r2SCAN predicts that K10SrSn12 (I-43m) has an average volume per atom of 38.5 Å^3/atom. r²SCAN+rVV10 predicts that Ta4MoOSe9 (R3m) has an absolute value of eQV_zz/h at the oxygen nucleus of 3.29 MHz and a highest NQR transition frequency for O of 0.988 MHz. r2SCAN predicts that Na3CuH4 (Pmn21) has an electron effective mass for density of states calculations of 1.1 mₑ, a 300 K effective density of conduction-band states NC of 2.9e+19 per cm³, an energy separation between the two lowest conduction bands of 0.51 eV, an effective mass of a hole (m*h) of 1.6 mₑ, a hole density-of-states effective mass of 2.5 mₑ and a Nv at 300 K of 1e+20 per cm³. r2SCAN predicts that Sc2FeGe2 (Pbam) has a net spin moment of 0.00 μB per atom. r2SCAN gives CaSc5Al3 (P63/mcm) a net spin moment of 0.17 μB per atom. r2SCAN gives BaAu4Al8Ge (P4mm) an avg. Im ε_inter for λ from 800 to 2500 nm of 38. r2SCAN predicts that Ti3TaSn2C2 (P3m1) has a mean Bader charge on titanium atoms of 1.49 e, a mean Bader charge on tantalum atoms of 1.32 e, a mean Bader charge on tin atoms of -0.82 e and a mean Bader charge on carbon atoms of -2.08 e. r2SCAN gives Sc3Ni20B6 (Fm-3m) a C11 of 352 GPa, a C12 of 160 GPa and a C44 of 92.1 GPa.